DFT results

| Formula | Symmetry | Case | Method | Remark | E_f [eV] |
|---|---|---|---|---|---|
| PbSnTe2 | R3m, no. 160 | neutral Sn-on-Pb antisite defect (Sn_{Pb}), 28-atom supercell, elemental reference states | r2SCAN+rVV10 | doubtful: it includes the strain energy of another functional's geometry | 0.44 |
| Y4SiPTe2 | P2/m | neutral Te vacancy (site 1 of 2), 32-atom cell, from the pure elements | PET-OMat-S (machine-learned potential) | - | 3.63 |
| KNaSn2Cl6 | R3 | neutral Na-on-Sn antisite (3-fold site), 30-atom cell, from the pure elements | HSE | doubtful: it includes the strain energy of another functional's geometry | -1.23 |
| In2GaAlN4 | P-42m, no. 111 | neutral Al-on-Ga antisite defect (Al_{Ga}), 32-atom supercell, elemental reference states | SOGGA | - | -1.58 |